Computed values

HSE06 on r2SCAN geometries predicts that an In atom (bonded to 6 O; 3.48 Å from the defect) at interstitial H (charge -1; as a hydroxyl; nearest metals In at 2.5 Å, In at 2.6 Å, In at 2.6 Å, In at 2.7 Å and In at 3.0 Å) in a-InZnO (In:Zn = 5:1) (remark: such values missed their lab check, which had only other elements; a learned potential made the glass; it may ionize in a larger cell; metals trap two of the electrons, and in HSE06 such forms are almost never as stable as charge +1; includes a lasting rearrangement of the glass) has a quadrupole coupling C_Q of ¹¹⁵In of 290 MHz.